InGaZnO₄ (indium gallium zinc oxide) (P2/m), selenium-on-oxygen substitution (Se_O), cation-ordered structure, O site coordinated by 1 Ga + 3 In (mean distance 2.15 Å), total magnetic moment 0 μB for q = +4 and 1 μB for q = +3 | HSE06 (remark: it has rearranged away from the named sites; one charge is never the lowest (negative U); an unsure charge correction; such barriers missed their lab check, and real ones can be far lower) | classical barrier to hole trapping by the defect in charge state +3, from configuration-coordinate curves 0.02 eV
monoclinic HfO2 (P21/c), P on O's site, on the O site with 4 Hf neighbours at a mean 2.20 Å, net spin 0 μB at charge +5 and 1 μB at charge +4, in a metastable form at charge +5 | r²SCAN (remark: it has rearranged away from the named sites; one charge is never the lowest (negative U); an unsure charge correction; one vibration describes it poorly; such barriers missed their lab check, and real ones can be far lower) | classical e⁻ capture barrier (CCD curve crossing, q_initial = +5) 0.56 eV | nonradiative electron capture barrier in the Marcus approximation, charge state +5 before capture 0.18 eV
diamond-cubic germanium (Fd3̄m), substitutional iron atom (Fe_Ge), N↑ − N↓ equivalent to 5 μB at q = -1 and 4 μB at q = -2 | HSE06 (remark: such barriers missed their lab check, and real ones can be far lower) | classical e⁻ capture barrier (CCD curve crossing, q_initial = -1) 0.51 eV | nonradiative electron capture barrier in the Marcus approximation, charge state -1 before capture 0.49 eV | classical barrier to hole trapping by the defect in charge state -2, from configuration-coordinate curves 1.52 eV | Marcus activation energy for hole capture by the defect in charge state -2 1.44 eV
wurtzite gallium mononitride (P6₃mc), nitrogen vacancy defect complexed with a scandium-on-gallium substitution (Vac_N–Sc_Ga), N↑ − N↓ equivalent to 0 μB at q = +1 and 1 μB at q = 0 | DD-r²SCAN (remark: from an extrapolated curve; such barriers missed their lab check, and real ones can be far lower) | classical e⁻ capture barrier (CCD curve crossing, q_initial = +1) 0.01 eV
beta-gallium sesquioxide (C2/m), nitrogen-on-oxygen substitution (N_O), oxygen site having 3 gallium neighbours, mean distance 1.87 Å, excess of spin-up over spin-down worth 1 μB at charge +2 and 0 μB at charge +1, charge +2 relaxed to a metastable form | HSE06 (remark: one charge would lose its carrier to a band; the host also self-traps holes; from an extrapolated curve; such barriers missed their lab check, and real ones can be far lower) | classical barrier to hole trapping by the defect in charge state +1, from configuration-coordinate curves 0.35 eV | Marcus activation energy for hole capture by the defect in charge state +1 0.35 eV
α-quartz silicon(IV) oxide, yttrium-on-silicon substitution (Y_Si), N↑ − N↓ equivalent to 1 μB at q = 0 and 0 μB at q = -1 | DD-r²SCAN (remark: it has rearranged away from the named sites; one vibration describes it poorly; from an extrapolated curve; such barriers missed their lab check, and real ones can be far lower) | classical barrier to hole trapping by the defect in charge state -1, from configuration-coordinate curves 1.08 eV
monoclinic ZrO2 (P21/c), Si on Zr's site, net spin 1 μB at charge +1 and 0 μB at charge 0, in a metastable form at charge 0 | HSE06 (remark: it has rearranged away from the named sites; such barriers missed their lab check, and real ones can be far lower) | classical e⁻ capture barrier (CCD curve crossing, q_initial = +1) 1.21 eV
w-aluminium nitride, zinc-on-aluminum substitution (Zn_Al), N↑ − N↓ equivalent to 2 μB at q = +1 and 1 μB at q = 0 | r²SCAN (remark: one charge would lose its carrier to a band; such barriers missed their lab check, and real ones can be far lower) | classical barrier to hole trapping by the defect in charge state 0, from configuration-coordinate curves 0.18 eV